## Ti2Fe3P2 [R3m]
r2SCAN-L results
enthalpy of formation: -0.63 eV per atom

## CuFe2V [I-4m2]
DFT-PBEsol results
remark: doubtful
enthalpy of formation: 0.01 eV per atom

## AsGaLa2Pd2 [P-6m2]
vdW-DF-cx results
remark: doubtful: it includes the strain energy of another functional's geometry
enthalpy of formation: -0.99 eV per atom

## CdMg2O3 [Pmmm]
DFT-HSE06 results
remark: doubtful: it includes the strain energy of another functional's geometry
enthalpy of formation: -2.14 eV per atom

## CdSeTe4Zn4 [Imm2]
DFT-PBEsol results
enthalpy of formation: -0.44 eV per atom

## Ir2LaZn2 [I4/mmm]
DFT (LDA) results
remark: doubtful: it includes the strain energy of another functional's geometry
enthalpy of formation: -0.33 eV per atom

## magnesia
RPA@r2SCAN results
enthalpy of formation: -3.07 eV per atom
experiment: formation enthalpy = -601.7 kJ/mol (298.15 K, coarse-grained)

## Al8Cu3Ni [Pm-3m]
DFT-PBEsol results
enthalpy of formation: -0.26 eV per atom

## Pb2Sn2S3Se [R-3m]
DFT-PBEsol results
enthalpy of formation: -0.51 eV per atom

## ordered Mg0.75Zn0.25O [C2/m]
DFT (LDA) results
remark: doubtful: it includes the strain energy of another functional's geometry
enthalpy of formation: -2.76 eV per atom

## VW3Se7Te [P3m1]
HSE06+D3(BJ) results
enthalpy of formation: -0.61 eV per atom

## Ag2BGaSSe3 [P1]
DFT-HSE06 results
enthalpy of formation: -0.39 eV per atom

## MoS5TeW2 [P3m1]
HSE06+D3(BJ) results
remark: doubtful: it includes the strain energy of another functional's geometry
enthalpy of formation: -0.78 eV per atom

## Au3Sb2Sn [I4/mmm]
PET-OMat-S (machine-learned potential) results
enthalpy of formation: -0.08 eV per atom

## GaScZr [P4/nmm]
DFT-HSE06 results
enthalpy of formation: -0.42 eV per atom

## Cs2Ge2BrCl5 [Cm]
DFT-r2SCAN results
enthalpy of formation: -1.44 eV per atom

## Pb4ZnS3Se2 [I4mm]
DFT-PBEsol results
enthalpy of formation: -0.49 eV per atom

## GeN2Ti3 [P6_3/mmc]
rev-vdW-DF2 results
remark: doubtful: it includes the strain energy of another functional's geometry
enthalpy of formation: -1.53 eV per atom

## Ag3AsS2Te2 [C2]
MACE-MPA-0 (machine-learned potential) results
enthalpy of formation: -0.05 eV per atom

## AgCu [P-6m2]
vdW-DF3-opt1 results
enthalpy of formation: 0.14 eV per atom

## Sr2RhGa [R3m]
DFT-r2SCAN results
enthalpy of formation: -0.53 eV per atom

## As2Ga3InP2 [P-4m2]
DFT (LDA) results
enthalpy of formation: -0.30 eV per atom

## Cu2GaBS4 [I-4]
PBEsol+D3(BJ) results
enthalpy of formation: -0.58 eV per atom

## P6SiSn2Zn3 [C2]
PET-OMat-S (machine-learned potential) results
enthalpy of formation: -0.24 eV per atom

## Ta2MoN3 [P-62c]
DFT-r2SCAN results
enthalpy of formation: -0.97 eV per atom

## Cs3Rb2AgSb2 [R-3m]
SevenNet-0+D3(BJ) (machine-learned potential) results
enthalpy of formation: -0.40 eV per atom

## ordered Mo0.75W0.25Te2 [P-6m2]
r2SCAN+rVV10 results
enthalpy of formation: -0.22 eV per atom

## stannous oxalate [C2/c]
DFT (LDA) results
enthalpy of formation: -1.31 eV per atom

## Mg4S2Se3Zn [Imm2]
DFT-r2SCAN results
enthalpy of formation: -1.40 eV per atom

## BaSc2Se5Zn [I4/mcm]
DFT-PBEsol results
enthalpy of formation: -1.45 eV per atom

## ordered AlP0.5Sb0.5 [Pmn2_1]
vdW-DF3-opt2 results
enthalpy of formation: -0.34 eV per atom

## NaSnAs [P63mc]
PET-MAD-S 1.6+D3(BJ) (machine-learned potential) results
enthalpy of formation: -0.43 eV per atom